Calculated properties

DFT (r2SCAN) gives Na2HgCd (Fm-3m) a ρ$_{calc}$ of 5.92 g/cm³, a decomposition energy ΔE$_{d}$ (compound minus competing phases) of 59 meV per atom, an E$_{coh}$ of 1.06 eV/atom and a DOS at the Fermi level of 0.42 per eV per atom.